Calculated properties

Th solute occupying a host-atom site in the Σ5 (210)/[001] symmetric tilt GB of fcc Ir, 30-site bicrystal (narrowest width 3.9 Å, GBs 13 Å apart) with one Th per 0.17 nm² of GB, stretched normal to the GB plane at 0 K with the lateral cell vectors frozen | GGA-PBEsol (remark: not checked against measurements; the clean boundary gave way in part first, so it may depend much on the loading steps) | change in peak tensile stress relative to the pristine grain boundary -29.7 %
Si substituting for Mo at the Σ3 (111)[1-10] symmetric tilt grain boundary in bcc Mo, 30-site bicrystal (narrowest width 4.5 Å, GBs 14 Å apart) with one Si per 0.17 nm² of GB, stretched normal to the GB plane at 0 K with the lateral cell vectors frozen | r²SCAN (remark: not checked against measurements) | change in peak tensile stress relative to the pristine grain boundary -24.5 %
Tl substituting for Au at the Σ7 (321)[-111] symmetric tilt grain boundary in fcc Au, 44-site bicrystal (narrowest width 5.1 Å, GBs 12 Å apart) with one Tl per 0.32 nm² of GB, stretched normal to the GB plane at 0 K with the lateral cell vectors frozen | r²SCAN (remark: not checked against measurements; the boundary with Tl gave way in part first, so it may depend much on the loading steps) | change in peak tensile stress relative to the pristine grain boundary -33.8 %
Te solute occupying a host-atom site in the Σ5 (210)/[001] symmetric tilt GB of fcc Cu, 30-site bicrystal (narrowest width 3.6 Å, GBs 12 Å apart) with one Te per 0.14 nm² of GB, stretched normal to the GB plane at 0 K with the lateral cell vectors frozen | GGA-PBEsol (remark: not checked against measurements) | change in peak tensile stress relative to the pristine grain boundary -43.8 %
B interstitial at the Σ3 [11̄0](111) symmetrical tilt boundary of bcc W, 30-site bicrystal (narrowest width 4.5 Å, GBs 14 Å apart) with one B per 0.17 nm² of GB, stretched normal to the GB plane at 0 K with the lateral cell vectors frozen | RPBE (remark: not checked against measurements; too small to tell from the scatter between runs) | change in peak tensile stress relative to the pristine grain boundary -1.6 %
Hg substituting for Al at the Σ7 (321)[-111] symmetric tilt grain boundary in fcc Al, 52-site bicrystal (narrowest width 4.9 Å, GBs 14 Å apart) with one Hg per 0.30 nm² of GB, stretched normal to the GB plane at 0 K with the lateral cell vectors frozen | RPBE (remark: not checked against measurements; the boundary with Hg gave way in part first, so it may depend much on the loading steps) | change in peak tensile stress relative to the pristine grain boundary -35.4 %